{"formula": "interstitial of S within the atomic layer of free-standing single-layer GaS", "xc": "r2SCAN+rVV10 + SOC", "remark": "such values missed their lab check", "(0/-1) charge transition level above the VBM [eV]": 3.05, "(0/-1) charge transition level below the CBM [eV]": -0.25, "Fermi-level position of the 0/-1 charge-state transition, with the vacuum level as zero [eV]": -3.44, "(+2/0) charge transition level above the VBM [eV]": -0.41, "(+2/0) charge transition level below the CBM [eV]": 3.21, "Fermi-level position of the +2/0 charge-state transition, with the vacuum level as zero [eV]": -6.90}
{"formula": "2×1-reconstructed Si(001) with all other surface sites terminated by Cl", "case": "reaction GeH3Cl(g) → GeH3* + Cl* (dissociative adsorption) at the two atoms of one dimer (bare Si and bare Si), 2.36 nm² surface cell", "xc": "transition-state theory on HSE06-D3(BJ)//r2SCAN+rVV10", "remark": "r2SCAN+rVV10 missed its lab check on barriers", "lg(k/s⁻¹) for passage over the barrier from the adsorbed state at 400 °C": 11.7, "lg(k/s⁻¹) for passage over the barrier from the adsorbed state at 600 °C": 11.9, "lg(k/s⁻¹) for passage over the barrier from the adsorbed state at 800 °C": 12.0, "lg(k/s⁻¹) for passage over the barrier from the adsorbed state at 1000 °C": 12.1}
{"formula": "clean TiN(100)", "case": "(1-ethyl-1,4-cyclohexadiene)(ethylbenzene)ruthenium adsorbed on a full inhibitor layer of bis(dimethylamino)dimethylsilane (bound by SiMe2(NMe2)2 → SiC4H12N* + C2H6N*; 1.1 per nm²), 1.78 nm² surface unit cell", "xc": "transition-state theory on rev-vdW-DF2//r2SCAN+rVV10", "remark": "not checked against measurements; its electronic state is in doubt; with estimated vibrations", "150 °C rate constant for desorption as the intact molecule, as log10(k/s⁻¹)": 12.3}
{"formula": "V_N near the SiO2/Si3N4 interface", "case": "0.3 Å from interface 2 in a-Si3N4, coordinated by 3 Si", "xc": "TASK", "remark": "one site in one model; the same calculation in HSE06 missed its lab check", "trap energy ET − EV for the +1/-1 transition, with respect to the a-Si3N4 valence band [eV]": 2.27}
{"formula": "ferroelectric orthorhombic HfO2", "case": "point defect Ta_Hf, spin state with total moment 1 μB for defect charge 0 and 2 μB for defect charge -1", "xc": "HSE06", "remark": "such values missed their lab check", "E(q = 0, Req of q = -1) − E(q = 0, Req of q = 0) [eV]": 0.88, "SHR in charge state 0, from the geometry of charge state -1": 16, "effective phonon energy at charge 0, 0/-1 configuration coordinate [meV]": 47, "E(q = -1, Req of q = 0) − E(q = -1, Req of q = -1) [eV]": 0.80, "SHR in charge state -1, from the geometry of charge state 0": 15, "effective phonon energy at charge -1, 0/-1 configuration coordinate [meV]": 44}
{"formula": "the gas-phase dissociation GeCl4(NMe3)⁺ (in loosely held pieces) → GeCl3(NMe3)⁺ + Cl", "xc": "ωB97M-V//ωB97X-D3(BJ)", "remark": "not checked against measurements", "E_diss at 0 K [eV]": 1.47}
{"formula": "clean W(110)", "case": "reaction AcOH → OAc* + H* (by O-H scission; AcOH = acetic acid), 1.13 nm² surface unit cell", "xc": "RPBE//r2SCAN+rVV10", "remark": "r2SCAN+rVV10 missed its lab check on barriers; the adsorbed molecule has a nearly broken bond", "reaction barrier from the adsorbed state [eV]": 0.38}
{"formula": "solid Ta(C5H15N2Si)2(C7H7)(NtBu) (C5H15N2Si has SMILES CN(C)[N-][Si](C)(C)C, C7H7 has SMILES [CH2-]c1ccccc1)", "case": "molecular crystal, space group P21/c, 4 formula units per primitive cell", "xc": "rev-vdW-DF2", "mass density [g cm⁻³]": 1.431, "unique-axis cell parameter [Å]": 10.303}
{"formula": "clean Mo(110)", "case": "surface Mo atom (bonded to 10 Mo, and to Si of the adsorbate; 0.1 Å above the adsorbate-free surface's top heavy atom) beside reacted SiMe3(NMe2) (split into C4H12NSi (on Mo) and CH3 (on Mo)), θ = 0.89 nm⁻²", "xc": "r2SCAN+rVV10", "remark": "other products may be lower", "d_min(Mo–Mo) [Å]": 2.68, "length of the longest molybdenum–molybdenum bond [Å]": 3.17, "substrate–adsorbate bond distance d(Mo–Si) [Å]": 2.77}
{"formula": "silanol-terminated SiO2(101) in the α-cristobalite structure, αOH = 4.9 OH/nm² (single silanols only)", "case": "reaction O-WCl4* + H2O → O-WCl3(OH)* + HCl (co-reactant's ligand exchange; following O-H* + WCl5 → O-WCl4* + HCl; the grafted W is bonded to one O and one OH of the surface), surface cell area 1.63 nm²", "xc": "r2SCAN+rVV10", "remark": "not checked against measurements", "E_ads of the unreacted molecule (negative = bound) [eV]": -1.35, "E(separated products) − E(separated reactants) [eV]": 0.21, "energy change from the separated reactants to the separated products, at the energetically preferred site found [eV]": -0.19, "energy change from separated reactants to products still adsorbed on the surface [eV]": -0.24, "E_des (product) [eV]": 0.45}
{"formula": "polar Pca2_1 Hf0.5Zr0.5O2(001) slab between the (110) faces of two aluminum electrodes shorted together", "case": "8-cation-plane slab with ordered cations, fcc Al epitaxially strained to the slab, atomically abrupt contacts, no domain walls, zero of polarization at cubic fluorite", "xc": "PBEsol with a finer k-mesh on r2SCAN+rVV10 geometries", "remark": "the same calculation in HSE06 missed its lab check; the electrode is strained by up to 6.9%; an electrode reconstructed", "EC − EF at the interface that the polarisation points away from [eV]": 0.84, "EC − EF at the interface that the polarisation points towards [eV]": 1.15, "hole barrier height for polarization directed away from the interface [eV]": 3.21, "hole barrier Φh at the interface with positive bound polarization charge [eV]": 2.90}
{"formula": "the gas-phase dissociative electron attachment e⁻ + GaMe2(CH2tBu) → GaMe2 + CH2tBu⁻", "xc": "PBE0-D3(BJ)//ωB97X-D3(BJ)", "remark": "not checked against measurements", "thermochemical threshold at 0 K [eV]": 3.03}
{"formula": "F/a-Al2O3 at 7.2 F atoms nm⁻²", "case": "O atom (bonded to H and C, and to Al of the surface) of intact adsorbed MeOH, θ = 0.90 nm⁻²", "xc": "HSE06 ΔSCF on r2SCAN+rVV10 geometries", "remark": "its lab check passed, but had no case like this; one small patch, and a learned potential made the glass; the surface is metastable, as it has a lower form", "BE(O 1s) relative to E_vac of the surface prior to adsorption (single-line experimental calibration) [eV]": 541.46, "binding energy offset of the oxygen 1s photoemission peak from the substrate's own peak [eV]": 3.74}
{"formula": "(001) face of bare monoclinic WO3", "case": "ordered monolayer of the phosphonic acid C8H19O3P (R-PO(OH)2 → RPO3H* + H*, R = octyl, H* on a surface anion), coverage 1.84 molecules nm⁻², 1 per surface cell", "xc": "BEEF-vdW on rev-vdW-DF2 geometries", "remark": "this kind of calculation missed its lab check; such changes were mostly too negative; protons moved, so the layer isn't quite the equation's product", "coating-induced work function change Δφ from the vacuum level shift under flat-band conditions [eV]": -1.26}
{"formula": "electron-impact cracking of TaClBr3 gas to TaClBr2⁺ + Br + 2e⁻", "xc": "CCSD(T)//ωB97X-D3(BJ)", "remark": "not checked against measurements", "thermochemical threshold at 0 K [eV]": 11.05}
{"formula": "reaction Rh(acac)3* → Rh(CH3C(O)CHC(CH2)O)(acac)2* + H* on Rh(111) precovered with 15.9 Si per nm²", "case": "1.57 nm² cell, acac: acetylacetonate", "xc": "harmonic transition-state theory on optB88-vdW//rev-vdW-DF2", "remark": "the same calculation in rev-vdW-DF2 missed its lab check on clean surfaces' barriers", "base-10 logarithm of the forward reaction rate constant in s⁻¹ at 200 °C": -4.1, "base-10 logarithm of the forward reaction rate constant in s⁻¹ at 300 °C": -1.3, "base-10 logarithm of the forward reaction rate constant in s⁻¹ at 400 °C": 0.6, "log10 of the reverse rate constant in s⁻¹ at 300 °C, per site at unit coverages": -10.6, "log10 of the reactive sticking coefficient at 300 °C": -13.2}
{"formula": "the gas-phase dissociative electron attachment e⁻ + Pd(OAc) → Pd + OAc⁻", "xc": "PBE0-D3(BJ)//ωB97X-D3(BJ)", "remark": "not checked against measurements", "thermochemical threshold at 0 K [eV]": -0.22}
{"formula": "the aqueous cleavage of the Si-O bond of Si(OSiH3)2(CH3)-OSiH3 (a cluster model of a low-k organosilicate) by water (helped by ethylenediamine)", "case": "3 further explicit waters, etchant at 1 mol/L, associative path", "xc": "ωB97M-V/C-PCM//B3LYP-D4", "remark": "this method missed its lab check", "ΔG of the reactant complex vs. separated reactants (25 °C) [kJ/mol]": 36.3, "ΔG_TS1 referenced to the separate reactants (Si–O bond making and H transfer, T = 25 °C) [kJ/mol]": 60.5, "G_rel of the intermediate (adduct, 25 °C, separated reactants as reference) [kJ/mol]": 45.2, "ΔG‡(TS2) with respect to the separated reactants for Si–O bond scission at 25 °C [kJ/mol]": 57.2, "Gibbs free energy of the product complex relative to the separated reactants at 25 °C [kJ/mol]": 23.4}
{"formula": "the gas-phase ion-pair formation e⁻ + Si(nPr) → Si⁻ + nPr⁺ (rearranged) + e⁻", "xc": "CCSD(T)//ωB97X-D3(BJ)", "remark": "not checked against measurements", "thermochemical threshold at 0 K [eV]": 8.69}
{"formula": "unsupported 5-cation-layer Hf0.5Zr0.5O2 (101) slab cleaved from the tetragonal P42/nmc phase", "case": "indexed on a 3.6 × 3.6 × 5.2 Å cell, Hf and Zr in alternate planes, with 1 × (3 O replaced by 2 N) on each face per 45 Å² cell", "xc": "r2SCAN on r2SCAN+rVV10 geometries", "remark": "not checked against measurements", "energy of the parent bulk crystal relative to the bulk monoclinic (P21/c) phase [meV per cation]": 114.1}
{"formula": "gas-phase dissociative ionization e⁻ + AlMe(nPr) → AlMe⁺ + nPr + 2 e⁻", "xc": "ωB97M-V//ωB97X-D3(BJ)", "remark": "not checked against measurements", "thermochemical threshold at 0 K [eV]": 9.27}
{"formula": "splitting of Al(CH3)2Cl* into Al(CH3)Cl* and CH3* on the RuAl(100) surface with aluminum as the outermost layer", "xc": "optB88-vdW//rev-vdW-DF2", "remark": "the same calculation in rev-vdW-DF2 missed its lab check", "Ea from the adsorbed reactant [eV]": 0.81, "saddle-point energy with respect to the gaseous reactant [eV]": -0.98}
{"formula": "tetragonal (P42/nmc) Hf0.5Zr0.5O2 with Ge on 6.25% of the cation sites and uncompensated vacancies on 1.56% of the O sites", "case": "stress-free, one quasi-random Hf15Zr15Ge2O63 cell", "xc": "r2SCAN+rVV10", "remark": "not checked against measurements; the tetragonal cell is distorted, and is tetragonal only on average", "K_VRH [GPa]": 140, "shear modulus (Voigt–Reuss–Hill average) [GPa]": 35}
{"formula": "gas-phase dissociative electron attachment e⁻ + (SiMeCl2)2 → CH3SiCl2SiCl2CH2⁻ + H", "case": "parent molecule: 1,1,2,2-tetrachloro-1,2-dimethyldisilane", "xc": "r2SCAN-D4//ωB97X-D3(BJ)", "remark": "not checked against measurements", "thermochemical threshold at 0 K [eV]": 2.01}